First-principles data

Calculations on triclinic IrRu2V in P1 with r2SCAN yield an elastic constant (C11) of 564 GPa, an elastic constant (C12) of 214 GPa, an elastic constant (C13) of 186 GPa, an elastic constant (C22) of 542 GPa, an elastic constant (C23) of 191 GPa and an elastic constant (C33) of 554 GPa.